| compound | system | functional | remark | result |
|---|---|---|---|---|
| amorphous Ga-Zn-O with Ga:Zn = 1:1 | Zn atom (with a share of the trapped electrons; neighbours O at 1.85 and 2.19 Å; nearest metal Ga at 2.41 Å; 3.82 Å from the defect) at interstitial H (charge -1; as a hydroxyl; nearest metals Zn at 2.4 Å, Ga at 2.5 Å, Ga at 2.6 Å, Zn at 2.7 Å and Ga at 3.0 Å) | HSE06 on r2SCAN geometries | such values missed their lab check; a learned potential made the glass; metals trap two of the electrons; includes a lasting rearrangement of the glass | quadrupole coupling C_Q of ⁶⁷Zn -46.9 MHz; field-gradient asymmetry η 0.77 |
| a-InGaZnO (In:Ga:Zn = 1:3:6) | Zn atom (bonded to 4 O at 1.96 to 2.07 Å) (the lower in coupling of 2 such), quenched sample no. 8, free of defects | LAK on r2SCAN geometries | such values missed their lab check; a learned potential made the glass | quadrupole coupling C_Q of ⁶⁷Zn -15.4 MHz |
| a-InGaZnO (In:Ga:Zn = 2:1:3) | Zn atom (bonded to 5 O at 1.94 to 2.30 Å), quenched sample no. 4, free of defects | LAK on r2SCAN geometries | such values missed their lab check; a learned potential made the glass | quadrupole coupling C_Q of ⁶⁷Zn -19.7 MHz |
| amorphous In-Zn-O with In:Zn = 1:2 | Zn atom (bonded to 4 O; 3.93 Å from the defect) at interstitial H (charge -1; as a hydroxyl; nearest metals Zn at 2.2 Å, Zn at 2.2 Å, Zn at 2.6 Å, In at 2.7 Å and In at 2.9 Å) | HSE06 on r2SCAN geometries | such values missed their lab check; a learned potential made the glass; it may ionize in a larger cell; metals trap two of the electrons, and in HSE06 such forms are almost never as stable as charge +1 | quadrupole coupling C_Q of ⁶⁷Zn 17.7 MHz |
| amorphous Ga-Zn-O with Ga:Zn = 1:5 | Zn atom (bonded to 5 O; 3.11 Å from the defect) at interstitial H (charge -1; as H on metal; nearest metals Zn at 1.6 Å, Zn at 1.8 Å, Zn at 3.1 Å, Zn at 3.2 Å and Ga at 3.3 Å) | HSE06 on r2SCAN geometries | such values missed their lab check; a learned potential made the glass; usually not the lowest form at this charge | quadrupole coupling C_Q of ⁶⁷Zn -21.9 MHz |
| amorphous In-Zn oxide (In:Zn = 1:5) | Zn atom (bonded to 4 O at 1.94 to 2.15 Å), defect-free, quenched sample 5 | LAK on r2SCAN geometries | such values missed their lab check; a learned potential made the glass | quadrupole coupling C_Q of ⁶⁷Zn -26.3 MHz |
| a-InGaZnO (In:Ga:Zn = 1:1:2) | Zn atom (bonded to 4 O; 3.31 Å from the defect) at an O vacancy (charge 0; the missing O was bonded to 1 In and 2 Zn; nearest metals Zn at 1.6 Å, Zn at 1.6 Å, In at 2.1 Å, Zn at 2.8 Å and In at 3.0 Å) | LAK on r2SCAN geometries | such values missed their lab check; a learned potential made the glass | quadrupole coupling C_Q of ⁶⁷Zn -25.6 MHz |
| a-InGaZnO (In:Ga:Zn = 5:1:3) | Zn atom (with a share of the trapped electrons; neighbours O at 1.95, 1.99 and 2.05 Å; nearest metal In at 2.54 Å; 4.71 Å from the defect) at interstitial H (charge -1; as a hydroxyl; nearest metals Zn at 2.3 Å, In at 2.6 Å, Ga at 2.8 Å, In at 2.9 Å and Zn at 3.0 Å) | HSE06 on r2SCAN geometries | such values missed their lab check; a learned potential made the glass; it may ionize in a larger cell; metals trap two of the electrons, and in HSE06 such forms are almost never as stable as charge +1 | quadrupole coupling C_Q of ⁶⁷Zn 11.2 MHz; field-gradient asymmetry η 0.60 |
| a-InGaZnO (In:Ga:Zn = 1:1:4) | Zn atom (bonded to 4 O; 3.97 Å from the defect) at an O vacancy (charge +2; the missing O was bonded to 4 Zn; nearest metals Zn at 1.9 Å, Zn at 2.0 Å, Zn at 2.2 Å, Zn at 2.5 Å and Zn at 3.4 Å) | LAK on r2SCAN geometries | such values missed their lab check; a learned potential made the glass; includes a lasting rearrangement of the glass | quadrupole coupling C_Q of ⁶⁷Zn 29.6 MHz |
| amorphous In-Zn-O with In:Zn = 1:3 | Zn atom (bonded to 4 O; 2.96 Å from the defect) at an O vacancy (charge 0; the missing O was bonded to 1 In and 3 Zn; nearest metals Zn at 1.5 Å, Zn at 1.5 Å, In at 2.1 Å, Zn at 2.5 Å and Zn at 3.0 Å) | HSE06 on r2SCAN geometries | such values missed their lab check; a learned potential made the glass; it may ionize in a larger cell | quadrupole coupling C_Q of ⁶⁷Zn 32.0 MHz |
| amorphous InGaZnO4 of low density (4.75 g/cm³) | Zn atom (bonded to 3 O; to 5 O without the defect; 2.56 Å from the defect) at an O vacancy holding two H (charge 0; as two H on metals; the missing O was bonded to 2 In, 1 Ga and 1 Zn; nearest metals In at 2.0 Å, Ga at 2.3 Å, Zn at 2.6 Å, In at 2.6 Å and Zn at 3.5 Å) | LAK on r2SCAN geometries | such values missed their lab check; a learned potential made the glass; includes a lasting rearrangement of the glass | quadrupole coupling C_Q of ⁶⁷Zn -44.4 MHz |
| a-InGaZnO (In:Ga:Zn = 1:2:1) | Zn atom (bonded to 4 O; 2.29 Å from the defect) at an O vacancy holding two H (charge +2; as one H on metal and a hydroxyl; the missing O was bonded to 2 Ga and 1 Zn; nearest metals Ga at 1.6 Å, Zn at 2.7 Å, Ga at 2.8 Å, Ga at 2.8 Å and Ga at 3.1 Å) | HSE06 on r2SCAN geometries | such values missed their lab check; a learned potential made the glass; the sign means little, as η is near 1 | quadrupole coupling C_Q of ⁶⁷Zn -29.8 MHz |
| a-InGaZnO (In:Ga:Zn = 2:3:1) | Zn atom (bonded to 4 O at 1.89 to 2.30 Å), quenched sample no. 5, free of defects | LAK on r2SCAN geometries | such values missed their lab check; a learned potential made the glass | quadrupole coupling C_Q of ⁶⁷Zn 32.8 MHz |
| amorphous In-Zn-O with In:Zn = 2:1 | Zn atom (bonded to 5 O at 2.03 to 2.25 Å) (the lower in coupling of 2 such), quenched sample no. 5, free of defects | r2SCAN with semicore states | such values missed their lab check; a learned potential made the glass | quadrupole coupling C_Q of ⁶⁷Zn 15.5 MHz |
| a-InGaZnO (In:Ga:Zn = 3:2:1) | Zn atom (bonded to 5 O; 2.51 Å from the defect) at an O vacancy holding one H (charge +1; as H on metal; the missing O was bonded to 1 In, 2 Ga and 1 Zn; nearest metals Ga at 1.9 Å, In at 2.4 Å, Zn at 2.5 Å, Ga at 2.6 Å and Ga at 3.5 Å) | HSE06 on r2SCAN geometries | such values missed their lab check; a learned potential made the glass | quadrupole coupling C_Q of ⁶⁷Zn 26.1 MHz |
| amorphous Ga-Zn-O with Ga:Zn = 2:1 | Zn atom (bonded to 5 O; 3.75 Å from the defect) at interstitial H (charge -1; as H on metal; nearest metals Ga at 1.7 Å, Ga at 1.8 Å, Zn at 2.7 Å, Zn at 3.0 Å and Ga at 3.1 Å) | DFT-r2SCAN | such values missed their lab check; a learned potential made the glass; usually not the lowest form at this charge | quadrupole coupling C_Q of ⁶⁷Zn -12.6 MHz; field-gradient asymmetry η 0.87 |
| a-InGaZnO (In:Ga:Zn = 1:3:2) | Zn atom (bonded to 4 O; 3.09 Å from the defect) at an O vacancy holding one H (charge -1; as H on metal; the missing O was bonded to 2 Ga and 2 Zn; nearest metals Ga at 1.8 Å, Zn at 2.2 Å, Ga at 2.4 Å, Zn at 3.3 Å and Ga at 3.6 Å) | HSE06 on r2SCAN geometries | such values missed their lab check; a learned potential made the glass; metals trap two of the electrons, and in HSE06 such forms are almost never as stable as charge +1 | quadrupole coupling C_Q of ⁶⁷Zn 22.6 MHz |
| amorphous Ga-Zn oxide (Ga:Zn = 1:2) | Zn atom (bonded to 5 O; 3.76 Å from the defect) at an O vacancy holding one H (charge -1; as H on metal; the missing O was bonded to 1 Ga and 3 Zn; nearest metals Zn at 1.8 Å, Zn at 1.9 Å, Ga at 2.3 Å, Zn at 2.4 Å and Zn at 3.3 Å) | HSE06 on r2SCAN geometries | such values missed their lab check; a learned potential made the glass; metals trap two of the electrons, and in HSE06 such forms are almost never as stable as charge +1; includes a lasting rearrangement of the glass | quadrupole coupling C_Q of ⁶⁷Zn -12.5 MHz |
| amorphous Ga-Zn oxide (Ga:Zn = 5:1) | Zn atom (bonded to 4 O; to 5 O without the defect; 3.71 Å from the defect) at an O vacancy holding one H (charge +1; as H on metal; the missing O was bonded to 3 Ga; nearest metals Ga at 1.6 Å, Ga at 2.0 Å, Ga at 3.0 Å, Ga at 3.1 Å and Zn at 3.3 Å) | DFT-r2SCAN | such values missed their lab check; a learned potential made the glass; includes a lasting rearrangement of the glass | quadrupole coupling C_Q of ⁶⁷Zn -14.3 MHz; field-gradient asymmetry η 0.34 |
| amorphous In-Zn-O with In:Zn = 5:1 | Zn atom (bonded to 4 O at 1.93 to 2.05 Å), quenched sample no. 7, free of defects | LAK on r2SCAN geometries | such values missed their lab check; a learned potential made the glass; the sign means little, as η is near 1 | quadrupole coupling C_Q of ⁶⁷Zn 23.6 MHz |
| amorphous In-Ga-Zn oxide (In:Ga:Zn = 3:1:2) | Zn atom (bonded to 4 O; 3.17 Å from the defect) at an O vacancy holding one H (charge -1; as H on metal; the missing O was bonded to 1 In and 2 Zn; nearest metals Zn at 1.8 Å, Zn at 2.0 Å, In at 2.1 Å, In at 3.3 Å and Ga at 3.4 Å) | LAK on r2SCAN geometries | such values missed their lab check; a learned potential made the glass; it may ionize in a larger cell; metals trap two of the electrons, and in HSE06 such forms are almost never as stable as charge +1 | quadrupole coupling C_Q of ⁶⁷Zn -30.6 MHz |
| a-InGaZnO (In:Ga:Zn = 2:1:2) | Zn atom (bonded to 4 O; 3.88 Å from the defect) at interstitial H (charge -1; as a hydroxyl; nearest metals Zn at 2.6 Å, Zn at 2.7 Å, In at 2.7 Å, Ga at 3.0 Å and Zn at 3.2 Å) | HSE06 on r2SCAN geometries | such values missed their lab check; a learned potential made the glass; it may ionize in a larger cell; metals trap two of the electrons, and in HSE06 such forms are almost never as stable as charge +1; includes a lasting rearrangement of the glass | quadrupole coupling C_Q of ⁶⁷Zn 34.6 MHz |
| a-InGaZnO (In:Ga:Zn = 1:4:1) | Zn atom (bonded to 5 O; 3.93 Å from the defect) at interstitial H (charge +1; as a hydroxyl; nearest metals Zn at 2.5 Å, Ga at 2.5 Å, Ga at 2.6 Å, Zn at 2.6 Å and Ga at 2.7 Å) | LAK on r2SCAN geometries | such values missed their lab check; a learned potential made the glass | quadrupole coupling C_Q of ⁶⁷Zn -28.2 MHz |
| amorphous In-Zn-O with In:Zn = 1:1 | Zn atom (bonded to 4 O at 1.90 to 2.06 Å) (the 2nd highest in coupling of 3 such), quenched sample no. 6, free of defects | LAK on r2SCAN geometries | such values missed their lab check; a learned potential made the glass | quadrupole coupling C_Q of ⁶⁷Zn 26.5 MHz |